Simulation summary

At the GGA-PBE level, B3AsSb2 in I-4m2 (remark: without LO-TO splitting) shows a highest phonon wavenumber at q = 0 (without LO–TO splitting) of 639 cm⁻¹.
According to GGA-PBE, CoCuAl2 in P4/mmm, #123 has an atomic volume of 13 Å³ per atom.